DFT results

XeF2 on an amorphous SiO2 surface with an Si-CH3 density of 4.1 nm⁻², non-dissociative adsorption, θ = 0.69 nm⁻²; RPBE-D3//r2SCAN+rVV10 (remark: not checked against measurements; one small patch, and a learned potential made the glass; at best metastable, as a reacted form is lower in r2SCAN+rVV10); binding energy to the surface (negative if bound): -0.22 eV